Relaxed structures from a DFT study of S on Ge's site at the perfect screw dislocation in Ge (Fd-3m)

They can include metastable forms and reference structures, such as a clean host or a free molecule. Learned potentials proposed many of the starting structures, and made any amorphous part.

The defect in the dipole's cell (Ge575S), relaxed in r2SCAN:
576
Lattice="21.2816 -19.7002 2.0054 20.7081 19.7002 -2.014 0 0 16.0607" pbc="T T T"
Ge 30.178 10.257 -1.014
Ge 27.843 9.491 -0.789
Ge 13.868 6.904 -0.655
Ge 13.873 9.363 -0.713
Ge 25.501 6.28 -0.625
Ge 16.19 10.21 -0.58
Ge 23.176 10.293 -0.583
Ge 25.491 13.593 -0.614
Ge 18.552 6.145 -0.495
Ge 20.865 6.993 -0.496
Ge 20.857 9.452 -0.531
Ge 16.187 12.67 -0.54
Ge 23.169 12.754 -0.522
Ge 18.502 13.512 -0.471
Ge 18.583 3.688 -0.355
Ge 18.477 15.97 -0.332
Ge 20.783 16.825 -0.314
Ge 20.714 19.28 -0.055
Ge 16.454 0.383 -0.034
Ge 40.805 0.405 0.005
Ge 14.196 -0.474 0.051
Ge 5.838 0.472 0.086
Ge 30.058 0.58 0.327
Ge 25.766 -3.653 0.427
Ge 14.123 -2.937 0.375
Ge 5.714 2.92 0.377
Ge 36.066 3.627 0.396
Ge 33.748 2.758 0.517
Ge 8.048 3.668 0.635
Ge 11.833 -6.294 0.745
Ge 11.843 -3.875 0.668
Ge 8.048 6.146 0.742
Ge 28.031 -2.723 0.753
Ge 30.464 -6.976 0.911
Ge 31.35 6.965 0.864
Ge 31.359 9.428 0.942
Ge 30.468 -9.443 0.973
Ge 10.364 9.412 1.031
Ge 9.478 -6.983 1.079
Ge 10.363 6.947 1.102
Ge 28.989 6.278 1.192
Ge 12.699 10.192 1.25
Ge 32.777 -6.165 1.254
Ge 29.006 3.85 1.255
Ge 26.68 10.294 1.273
Ge 26.678 12.762 1.34
Ge 32.771 -3.686 1.375
Ge 7.068 -2.774 1.438
Ge 12.754 2.798 1.408
Ge 26.631 3.126 1.415
Ge 15.051 6.109 1.401
Ge 24.352 7.025 1.429
Ge 17.362 9.407 1.443
Ge 24.351 9.483 1.409
Ge 15.071 3.647 1.549
Ge 22.037 6.183 1.52
Ge 17.37 6.948 1.488
Ge 19.678 10.25 1.479
Ge 19.669 12.708 1.529
Ge 15.013 13.487 1.456
Ge 21.983 13.55 1.513
Ge 4.753 -3.639 1.56
Ge 35.102 -2.935 1.606
S 26.537 0.778 1.599
Ge 10.759 -0.567 1.676
Ge 19.756 2.865 1.687
Ge 22.057 3.724 1.653
Ge 21.95 16.007 1.662
Ge 34.96 -0.486 1.889
Ge 24.407 -0.348 1.93
Ge 17.548 -0.451 2.035
Ge 2.289 0.439 1.988
Ge 12.976 0.371 1.965
Ge 19.849 0.413 1.975
Ge 37.284 0.375 1.989
Ge 6.976 -0.34 2.116
Ge 20.035 -16.839 2.274
Ge 22.341 -15.985 2.298
Ge 22.3 -3.639 2.321
Ge 17.603 -2.907 2.281
Ge 22.319 -13.527 2.436
Ge 19.982 -6.976 2.446
Ge 15.295 -3.754 2.385
Ge 24.66 -2.818 2.405
Ge 37.247 2.824 2.353
Ge 4.542 3.739 2.391
Ge 17.657 -12.758 2.475
Ge 24.634 -12.688 2.517
Ge 17.657 -10.293 2.529
Ge 19.979 -9.444 2.489
Ge 15.307 -6.212 2.525
Ge 22.305 -6.12 2.465
Ge 15.334 -13.604 2.565
Ge 24.635 -10.228 2.555
Ge 10.631 -2.893 2.614
Ge 32.505 3.607 2.643
Ge 12.987 -9.499 2.731
Ge 26.953 -9.391 2.703
Ge 12.993 -7.048 2.74
Ge 26.965 -6.935 2.652
Ge 29.324 -3.71 2.849
Ge 9.201 3.005 2.769
Ge 32.528 6.085 2.793
Ge 29.307 -6.167 2.87
Ge 29.915 0.505 2.959
Ge 30.179 10.263 3.009
Ge 9.106 0.595 3.051
Ge 8.304 -6.129 3.159
Ge 30.149 2.923 3.196
Ge 11.55 6.111 3.182
Ge 33.982 -7.054 3.256
Ge 8.319 -3.654 3.282
Ge 11.554 3.641 3.319
Ge 27.851 7.018 3.269
Ge 13.865 9.398 3.31
Ge 27.847 9.48 3.258
Ge 31.629 -2.919 3.421
Ge 25.534 6.189 3.418
Ge 13.873 6.933 3.369
Ge 16.189 10.218 3.436
Ge 23.172 10.283 3.434
Ge 25.486 13.58 3.39
Ge 18.544 6.137 3.518
Ge 20.86 6.984 3.52
Ge 20.853 9.443 3.482
Ge 16.181 12.677 3.475
Ge 23.166 12.743 3.491
Ge 18.495 13.521 3.546
Ge 36.284 -3.755 3.604
Ge 3.546 -2.836 3.63
Ge 16.263 2.821 3.614
Ge 25.537 3.717 3.555
Ge 38.59 -2.909 3.699
Ge 27.768 -0.718 3.681
Ge 23.224 2.909 3.683
Ge 18.574 3.677 3.659
Ge 18.47 15.981 3.689
Ge 20.776 16.83 3.707
Ge 38.526 -0.452 3.937
Ge 3.378 -0.392 3.985
Ge 21.051 -0.417 3.991
Ge 16.316 0.374 3.987
Ge 33.915 0.357 4.019
Ge 40.829 0.403 3.989
Ge 23.353 0.463 3.987
Ge 20.689 19.283 3.987
Ge 13.996 -0.489 4.1
Ge 5.638 0.458 4.068
Ge 23.519 -16.808 4.277
Ge 18.854 -16.028 4.317
Ge 18.778 -3.726 4.303
Ge 21.088 -2.87 4.286
Ge 31.682 -0.574 4.302
Ge 18.799 -6.185 4.444
Ge 14.119 -2.937 4.389
Ge 5.712 2.921 4.395
Ge 36.048 3.64 4.421
Ge 18.83 -13.567 4.461
Ge 25.807 -13.505 4.528
Ge 21.147 -12.722 4.454
Ge 21.143 -10.261 4.499
Ge 23.461 -9.421 4.547
Ge 16.482 -7.029 4.518
Ge 23.465 -6.958 4.5
Ge 25.844 -3.669 4.495
Ge 14.152 -12.799 4.62
Ge 16.479 -9.491 4.551
Ge 25.787 -6.131 4.616
Ge 11.785 -3.689 4.644
Ge 33.725 2.791 4.558
Ge 28.129 -12.694 4.707
Ge 14.162 -10.34 4.688
Ge 28.134 -10.238 4.728
Ge 11.786 -6.168 4.746
Ge 7.992 3.856 4.693
Ge 28.185 -2.876 4.797
Ge 8.002 6.275 4.776
Ge 30.479 -7.017 4.947
Ge 31.353 6.941 4.87
Ge 30.468 -9.471 4.996
Ge 31.357 9.41 4.952
Ge 9.471 -6.97 5.105
Ge 10.359 6.957 5.117
Ge 10.37 9.414 5.059
Ge 29.039 6.134 5.224
Ge 32.829 -6.306 5.258
Ge 32.858 -3.886 5.346
Ge 29.03 3.651 5.317
Ge 12.698 10.204 5.3
Ge 26.662 10.313 5.286
Ge 7.077 -2.817 5.419
Ge 15.049 6.093 5.415
Ge 24.355 6.999 5.439
Ge 24.35 9.464 5.417
Ge 26.661 12.77 5.359
Ge 12.763 2.762 5.455
Ge 26.726 2.821 5.536
Ge 22.034 6.177 5.533
Ge 17.368 6.941 5.504
Ge 17.361 9.404 5.457
Ge 19.68 10.248 5.492
Ge 19.672 12.709 5.541
Ge 15.018 13.486 5.484
Ge 21.989 13.555 5.525
Ge 4.757 -3.66 5.562
Ge 35.125 -2.942 5.622
Ge 15.079 3.625 5.567
Ge 9.073 0.548 5.694
Ge 19.752 2.863 5.699
Ge 22.054 3.721 5.673
Ge 21.96 16.015 5.674
Ge 26.88 0.346 5.768
Ge 35.166 -0.478 5.923
Ge 19.849 0.408 5.948
Ge 17.559 -0.454 5.988
Ge 6.856 -0.389 5.982
Ge 24.543 -0.401 6.014
Ge 37.427 0.374 6.005
Ge 12.857 0.326 6.128
Ge 2.284 0.437 6.056
Ge 20.041 -16.844 6.283
Ge 22.347 -15.995 6.308
Ge 22.259 -3.694 6.331
Ge 17.598 -2.908 6.284
Ge 22.324 -13.536 6.449
Ge 15.292 -3.76 6.4
Ge 24.572 -2.852 6.384
Ge 37.265 2.819 6.353
Ge 4.538 3.737 6.405
Ge 17.652 -12.758 6.493
Ge 24.639 -12.697 6.533
Ge 17.65 -10.298 6.545
Ge 19.968 -9.456 6.506
Ge 19.964 -6.996 6.464
Ge 15.307 -6.218 6.529
Ge 22.28 -6.153 6.478
Ge 15.332 -13.6 6.591
Ge 24.633 -10.24 6.57
Ge 9.202 2.871 6.638
Ge 12.979 -9.5 6.714
Ge 26.961 -9.438 6.716
Ge 12.984 -7.039 6.702
Ge 26.963 -6.978 6.666
Ge 32.499 3.63 6.696
Ge 29.353 -3.799 6.824
Ge 10.632 -3.023 6.777
Ge 32.521 6.106 6.819
Ge 29.305 -6.232 6.916
Ge 31.705 -0.639 6.947
Ge 30.175 10.247 7.016
Ge 10.73 -0.614 7.063
Ge 8.282 -6.128 7.183
Ge 11.528 6.107 7.196
Ge 27.836 7.022 7.227
Ge 27.84 9.474 7.241
Ge 33.982 -7.04 7.326
Ge 8.28 -3.659 7.329
Ge 31.663 -3.05 7.283
Ge 11.512 3.633 7.306
Ge 13.873 9.36 7.322
Ge 30.189 2.86 7.351
Ge 25.53 6.165 7.425
Ge 13.867 6.902 7.379
Ge 23.178 10.286 7.441
Ge 25.49 13.591 7.416
Ge 25.546 3.697 7.53
Ge 18.554 6.142 7.533
Ge 20.867 6.989 7.535
Ge 20.857 9.449 7.498
Ge 16.188 10.209 7.452
Ge 16.187 12.67 7.493
Ge 23.169 12.749 7.505
Ge 36.287 -3.758 7.624
Ge 3.567 -2.839 7.636
Ge 16.28 2.827 7.639
Ge 18.501 13.514 7.561
Ge 38.587 -2.907 7.729
Ge 23.229 2.885 7.687
Ge 18.584 3.684 7.675
Ge 18.477 15.972 7.703
Ge 20.782 16.829 7.718
Ge 33.833 0.309 7.88
Ge 23.279 0.429 7.94
Ge 38.522 -0.453 8.003
Ge 3.517 -0.391 8.008
Ge 20.983 -0.425 8.001
Ge 27.849 -0.416 7.982
Ge 16.46 0.381 7.986
Ge 40.805 0.408 8.032
Ge 20.711 19.284 7.975
Ge 14.2 -0.475 8.073
Ge 5.837 0.471 8.118
Ge 23.512 -16.806 8.303
Ge 18.863 -16.022 8.325
Ge 18.763 -3.727 8.317
Ge 21.069 -2.879 8.294
Ge 30.054 0.536 8.306
Ge 14.122 -2.939 8.402
Ge 5.713 2.92 8.409
Ge 36.065 3.62 8.424
Ge 18.836 -13.565 8.471
Ge 21.151 -12.721 8.464
Ge 21.143 -10.263 8.511
Ge 16.469 -7.031 8.536
Ge 23.457 -6.963 8.511
Ge 18.785 -6.187 8.458
Ge 25.768 -3.669 8.459
Ge 33.75 2.749 8.542
Ge 25.808 -13.505 8.553
Ge 14.145 -12.778 8.639
Ge 16.473 -9.491 8.568
Ge 23.461 -9.422 8.56
Ge 25.778 -6.131 8.617
Ge 28.093 -2.834 8.635
Ge 14.146 -10.309 8.702
Ge 11.843 -3.878 8.696
Ge 8.048 3.666 8.668
Ge 28.123 -12.675 8.778
Ge 28.13 -10.224 8.781
Ge 11.831 -6.298 8.774
Ge 8.048 6.144 8.778
Ge 31.35 6.968 8.895
Ge 30.475 -9.477 9.031
Ge 30.484 -7.024 8.979
Ge 31.36 9.43 8.973
Ge 9.477 -6.991 9.108
Ge 10.363 6.943 9.149
Ge 10.364 9.41 9.088
Ge 28.997 6.273 9.222
Ge 32.789 -6.183 9.291
Ge 28.984 3.851 9.293
Ge 12.701 10.189 9.288
Ge 26.68 10.29 9.299
Ge 32.798 -3.703 9.406
Ge 12.754 2.795 9.438
Ge 15.052 6.107 9.432
Ge 24.358 7.009 9.439
Ge 24.353 9.471 9.426
Ge 26.678 12.759 9.368
Ge 7.068 -2.776 9.467
Ge 22.041 6.172 9.546
Ge 17.37 6.947 9.515
Ge 17.363 9.406 9.473
Ge 19.678 10.252 9.506
Ge 15.014 13.484 9.493
Ge 21.982 13.554 9.537
Ge 4.752 -3.64 9.59
Ge 35.121 -2.941 9.642
Ge 26.706 2.905 9.558
Ge 15.07 3.645 9.578
Ge 19.669 12.709 9.559
Ge 10.762 -0.569 9.704
Ge 19.757 2.86 9.715
Ge 22.062 3.712 9.676
Ge 21.951 16.01 9.691
Ge 34.977 -0.491 9.913
Ge 26.636 0.44 9.903
Ge 24.377 -0.404 10.007
Ge 2.287 0.442 10.019
Ge 12.982 0.368 9.993
Ge 19.838 0.405 9.998
Ge 37.296 0.375 10.017
Ge 17.541 -0.453 10.061
Ge 6.977 -0.342 10.146
Ge 20.034 -16.837 10.301
Ge 22.341 -15.983 10.327
Ge 22.244 -3.7 10.34
Ge 17.6 -2.91 10.309
Ge 15.292 -3.756 10.414
Ge 24.551 -2.847 10.39
Ge 37.253 2.824 10.38
Ge 4.542 3.743 10.422
Ge 22.319 -13.525 10.466
Ge 17.653 -12.766 10.505
Ge 24.634 -12.685 10.548
Ge 19.966 -9.461 10.518
Ge 19.958 -7.001 10.475
Ge 22.273 -6.157 10.49
Ge 15.332 -13.61 10.593
Ge 17.648 -10.304 10.559
Ge 24.635 -10.224 10.585
Ge 15.305 -6.213 10.554
Ge 10.632 -2.894 10.643
Ge 26.952 -9.382 10.735
Ge 26.96 -6.923 10.677
Ge 32.544 3.638 10.677
Ge 12.987 -9.498 10.761
Ge 12.992 -7.047 10.769
Ge 29.307 -3.65 10.788
Ge 9.202 3.003 10.801
Ge 32.545 6.108 10.822
Ge 29.297 -6.126 10.891
Ge 30.092 0.589 10.947
Ge 30.179 10.268 11.037
Ge 9.108 0.593 11.081
Ge 8.304 -6.131 11.187
Ge 30.191 3.001 11.218
Ge 11.554 6.103 11.217
Ge 33.984 -7.058 11.297
Ge 8.321 -3.656 11.31
Ge 27.845 7.024 11.29
Ge 13.868 9.397 11.345
Ge 27.847 9.484 11.287
Ge 31.622 -2.898 11.42
Ge 11.556 3.635 11.353
Ge 25.518 6.216 11.447
Ge 13.876 6.93 11.401
Ge 23.168 10.293 11.445
Ge 25.487 13.581 11.417
Ge 25.526 3.76 11.54
Ge 18.543 6.136 11.545
Ge 20.857 6.987 11.539
Ge 20.853 9.446 11.507
Ge 16.192 10.217 11.468
Ge 16.183 12.675 11.509
Ge 23.165 12.749 11.512
Ge 36.284 -3.757 11.646
Ge 16.26 2.819 11.642
Ge 18.497 13.521 11.578
Ge 38.589 -2.909 11.736
Ge 3.548 -2.834 11.66
Ge 23.228 2.9 11.705
Ge 18.568 3.676 11.68
Ge 18.472 15.981 11.722
Ge 20.777 16.829 11.738
Ge 27.961 -0.348 11.878
Ge 38.525 -0.451 11.973
Ge 3.379 -0.391 12.015
Ge 20.999 -0.42 12.037
Ge 16.315 0.373 12.017
Ge 23.276 0.445 11.987
Ge 33.957 0.368 12.048
Ge 40.828 0.405 12.023
Ge 20.69 19.283 12.02
Ge 13.996 -0.491 12.131
Ge 5.639 0.459 12.098
Ge 23.518 -16.805 12.308
Ge 18.859 -16.026 12.346
Ge 18.769 -3.73 12.335
Ge 21.074 -2.874 12.312
Ge 31.739 -0.569 12.337
Ge 14.121 -2.938 12.42
Ge 5.712 2.922 12.424
Ge 18.832 -13.565 12.491
Ge 21.149 -12.718 12.485
Ge 21.143 -10.257 12.529
Ge 16.48 -7.028 12.55
Ge 23.459 -6.95 12.526
Ge 18.795 -6.188 12.475
Ge 25.753 -3.634 12.472
Ge 36.066 3.646 12.452
Ge 25.807 -13.5 12.559
Ge 14.165 -12.788 12.65
Ge 16.482 -9.488 12.582
Ge 23.463 -9.414 12.577
Ge 25.779 -6.104 12.636
Ge 28.065 -2.762 12.642
Ge 33.749 2.799 12.589
Ge 28.13 -12.686 12.739
Ge 14.166 -10.332 12.719
Ge 11.786 -3.687 12.675
Ge 7.992 3.857 12.721
Ge 28.131 -10.227 12.76
Ge 11.787 -6.166 12.777
Ge 8.003 6.277 12.804
Ge 31.361 6.956 12.898
Ge 30.453 -9.427 13.033
Ge 30.454 -6.953 12.984
Ge 31.361 9.422 12.981
Ge 9.472 -6.966 13.135
Ge 10.358 6.965 13.141
Ge 10.367 9.426 13.078
Ge 29.043 6.16 13.248
Ge 32.82 -6.292 13.288
Ge 29.044 3.683 13.346
Ge 12.695 10.213 13.327
Ge 26.662 10.321 13.313
Ge 32.818 -3.873 13.375
Ge 7.079 -2.816 13.448
Ge 15.052 6.091 13.446
Ge 24.328 7.055 13.441
Ge 24.337 9.504 13.437
Ge 26.662 12.776 13.388
Ge 12.766 2.756 13.487
Ge 26.696 2.967 13.548
Ge 17.37 6.94 13.533
Ge 17.365 9.403 13.488
Ge 19.683 10.248 13.52
Ge 15.014 13.488 13.513
Ge 4.76 -3.659 13.59
Ge 15.081 3.624 13.598
Ge 22.025 6.192 13.555
Ge 19.675 12.708 13.57
Ge 21.992 13.553 13.553
Ge 35.1 -2.939 13.651
Ge 9.075 0.548 13.723
Ge 19.74 2.867 13.723
Ge 22.036 3.734 13.672
Ge 21.964 16.014 13.703
Ge 26.784 0.529 13.856
Ge 17.544 -0.454 14.031
Ge 35.167 -0.476 13.968
Ge 6.858 -0.388 14.011
Ge 24.498 -0.386 13.995
Ge 19.826 0.413 13.989
Ge 37.428 0.377 14.044
Ge 2.285 0.438 14.087
Ge 12.859 0.323 14.16
Ge 20.042 -16.841 14.314
Ge 22.349 -15.991 14.34
Ge 17.6 -2.907 14.319
Ge 15.293 -3.758 14.435
Ge 22.253 -3.681 14.36
Ge 24.564 -2.829 14.419
Ge 37.271 2.822 14.389
Ge 4.54 3.74 14.434
Ge 22.326 -13.53 14.481
Ge 17.658 -12.752 14.524
Ge 19.973 -9.449 14.537
Ge 19.968 -6.989 14.495
Ge 22.285 -6.142 14.51
Ge 15.339 -13.593 14.622
Ge 24.642 -12.687 14.564
Ge 17.654 -10.292 14.576
Ge 24.636 -10.226 14.602
Ge 15.309 -6.215 14.562
Ge 12.984 -9.494 14.745
Ge 26.963 -9.412 14.744
Ge 12.986 -7.033 14.734
Ge 26.957 -6.943 14.686
Ge 9.203 2.871 14.666
Ge 32.516 3.641 14.72
Ge 10.633 -3.021 14.808
Ge 32.526 6.115 14.846
Ge 29.26 -6.08 14.923
Ge 29.232 -3.577 14.852
Ge 31.684 -0.613 14.982
Ge 10.73 -0.613 15.095
Ge 8.283 -6.124 15.213
Ge 11.531 6.106 15.217
Ge 31.617 -3.019 15.307
Ge 11.514 3.633 15.332
Ge 27.839 7.042 15.254
Ge 33.975 -7.029 15.356
Ge 8.281 -3.655 15.36
Ge 30.207 2.874 15.368
Ge 25.463 3.845 15.479
Ge 36.273 -3.755 15.652
Ge 3.57 -2.839 15.665
Ge 16.28 2.828 15.672
Ge 23.197 2.932 15.697
Ge 38.578 -2.907 15.758
Ge 33.822 0.325 15.916
Ge 23.283 0.478 15.93
Ge 38.52 -0.454 16.04
Ge 3.519 -0.391 16.037
Ge 20.988 -0.411 16.036
Ge 27.822 -0.314 15.985
Ge 23.513 -16.805 16.334
Ge 21.086 -2.862 16.334
Ge 18.868 -16.019 16.359
Ge 18.775 -3.717 16.353
Ge 18.839 -13.561 16.504
Ge 21.154 -12.716 16.496
Ge 21.148 -10.256 16.543
Ge 23.464 -6.949 16.545
Ge 18.795 -6.178 16.492
Ge 25.81 -13.502 16.582
Ge 16.479 -9.484 16.6
Ge 23.465 -9.412 16.593
Ge 16.476 -7.024 16.568
Ge 14.15 -12.771 16.669
Ge 14.151 -10.303 16.733
Ge 25.786 -6.12 16.654
Ge 28.124 -12.668 16.803
Ge 28.13 -10.215 16.803
